When IrBe4Al in F-43m is calculated with r2SCAN+rVV10, the enthalpy of formation is -0.62 eV/atom.
When the (214) facet of Hf3TaRu4 in P4/mmm, no. 123 is calculated with r²SCAN, the surface energy σ is 2.56 J m-2.
When an oxygen vacancy (V_O) in KLiO in Cmce, no. 64 is calculated with r2SCAN, against HSE06's band edges, the depth of the V_O donor level below the conduction band edge is 1.06 eV and the deepest defect level measured from the nearest band edge is 1.48 eV.
When double perovskite Sr2AlTaO6 in Fm-3m, no. 225 is calculated with HSE06, the computed VBM–CBM gap is 5.23 eV.
When Bi24RuTe23Se24 in Cm, no. 8 is calculated with r2SCAN+rVV10, the atomic volume is 31.7 Å3/atom.
When the (10-1) facet of monoclinic SrAl2O4 is calculated with the study of adsorption in HSE06+D4 (starting from r2SCAN's structures) (remark: at this coverage), the energy change on hydrogen adsorption using the HSE06 hybrid functional with Grimme's D4 dispersion is 0.739 eV.
When BiPdS in P213, no. 198 is calculated with r²SCAN, the magnetization M is 0.00 μB per atom.
We ran r²SCAN on Zn7ReO8(O2)4 in P1, no. 1 and found that its atomic volume is 12.3 Å3/atom.
We ran r²SCAN on Hf3MnRu4 in P4/mmm, no. 123 and found that its mean E_vac for a set of vacancies is 2.44 eV.
When the (112) facet of VCo2B4 in Immm, no. 71 (without spin polarization) is calculated with r²SCAN, the surface energy σ is 2.58 J m-2.
When Ag2CdSnSeS3 in Cm, no. 8 is calculated with HSE06, the computed VBM–CBM gap is 1.11 eV.
When the (211) facet of V2Cr3Si3 in Ibam, no. 72 is calculated with r²SCAN, the surface energy σ is 2.18 J m-2.